Simulation summary

DFT (PBE) run on Fe₃Co₂Pt in P2/m finished: magnetic moment per atom = 2.1 μB/atom
DFT (PBEsol) run on Fe₂CoAl in P4/mmm finished: magnetic moment per atom = 1.4 μB/atom
PBEsol+U run on GdTh₂Fe₉ in R3m finished: magnetic moment per atom = 2.0 μB/atom
DFT (PBE) run on NiFe in C2/m, (100) surface, 12.4 Å film finished: magnetic moment per atom = 1.7 μB/atom